With r²SCAN+rVV10, we obtain for RuO2(110)/MgSe2(100) a d_min (film–substrate) of 2.01 Å and an interface dipole Δ of 0.0219 eV.
With r²SCAN+rVV10, we obtain for P-3m1 Sb2Te(0001) on Pm-3m Sr3BiN(100), fit 2 a d_min (film–substrate) of 2.05 Å and an interface dipole Δ of 2.25 eV.
Calculations on CrB4(100)/SrAgP(10-12) with r²SCAN+rVV10 yield a d_min (film–substrate) of 2.18 Å and an interface dipole Δ of 0.845 eV.
With r²SCAN+rVV10, we obtain for Hf(0001)/CdP2(100) a d_min (film–substrate) of 2.50 Å and an interface dipole Δ of 0.754 eV.
Calculations on NbIr(100)/Bi2O2Te(101), fit 3 with r²SCAN+rVV10 yield a d_min (film–substrate) of 1.92 Å and an interface dipole Δ of 0.561 eV.
With r²SCAN+rVV10, we obtain for Al(111)/B4C(010), fit 2 a d_min (film–substrate) of 2.02 Å and an interface dipole Δ of -0.0572 eV.
Calculations on Pm-3m ZrRu(110) on I4/mmm SrO2(001) with r²SCAN+rVV10 yield a d_min (film–substrate) of 1.97 Å and an interface dipole Δ of 0.573 eV.
Calculations on Mo(110)/AgAlTe2(101), fit 2 with r²SCAN+rVV10 yield a d_min (film–substrate) of 2.59 Å and an interface dipole Δ of -0.272 eV.
Calculations on ScAl3(100)/Y2SiO5(10-1) with r²SCAN+rVV10 yield a d_min (film–substrate) of 1.83 Å and an interface dipole Δ of 1.55 eV.
Calculations on PdSb2(111)/B6O(10-11), fit 2 with r²SCAN+rVV10 yield a d_min (film–substrate) of 2.22 Å and an interface dipole Δ of -1.28 eV.
With r²SCAN+rVV10, we obtain for 1T'-MoTe2(001)/ZnGeN2(100) a d_min (film–substrate) of 2.36 Å and an interface dipole Δ of -0.382 eV.
With r²SCAN+rVV10, we obtain for Mn3Ga(001)/cubic ZnS(100) a d_min (film–substrate) of 2.31 Å and an interface dipole Δ of -2.12 eV.
Calculations on FeCo(110)/BaZnOS(011) with r²SCAN+rVV10 yield a d_min (film–substrate) of 2.28 Å and an interface dipole Δ of 1.57 eV.
Calculations on Fm-3m Au(111) on P-3m1 BaMg2Bi2(0001) with r²SCAN+rVV10 yield a d_min (film–substrate) of 2.67 Å and an interface dipole Δ of 1.73 eV.
With r²SCAN+rVV10, we obtain for P6/mmm YSi2(11-20) on Pnma SnSe(100) a d_min (film–substrate) of 2.88 Å and an interface dipole Δ of -0.0348 eV.
With r²SCAN+rVV10, we obtain for Au(111)/AlPO4(0001) a d_min (film–substrate) of 2.33 Å and an interface dipole Δ of -1.79 eV.
Calculations on Al(111)/MgAl2C2(0001) with r²SCAN+rVV10 yield a d_min (film–substrate) of 2.13 Å and an interface dipole Δ of 0.537 eV.
With r²SCAN+rVV10, we obtain for Rh(110)/BiAlO3(11-20) a d_min (film–substrate) of 1.96 Å and an interface dipole Δ of -0.925 eV.
With r²SCAN+rVV10, we obtain for LaSe(100)/AlF3(01-12) a d_min (film–substrate) of 2.42 Å and an interface dipole Δ of -2.88 eV.
Calculations on P4/mmm PdHg(101) on R-3 ZnSnF6(11-20) with r²SCAN+rVV10 yield a d_min (film–substrate) of 2.44 Å and an interface dipole Δ of -1.01 eV.
With r²SCAN+rVV10, we obtain for CaAg(001)/Ba2ZrO4(001) a d_min (film–substrate) of 2.22 Å and an interface dipole Δ of 2.60 eV.
With r²SCAN+rVV10, we obtain for FePt(001)/AlAs(110) a d_min (film–substrate) of 2.38 Å and an interface dipole Δ of -0.0417 eV.
Calculations on P4/mmm NbRu(101) on F-43m ZrCoBi(110) with r²SCAN+rVV10 yield a d_min (film–substrate) of 2.58 Å and an interface dipole Δ of 1.41 eV.
Calculations on Im-3m Mo(110) on Fm-3m BaO(100) with r²SCAN+rVV10 yield a d_min (film–substrate) of 1.92 Å and an interface dipole Δ of 3.72 eV.